Calculated properties

Within GGA-PBEsol, iridium on the strontium site (Ir_Sr) in tetragonal strontium hafnate [I4/mcm] (1 out of 6) is found to have a cell length a of 5.669 angstrom, a lattice parameter c of 8.253 angstrom and a volumetric strain based on volume per atom of -1.813 %.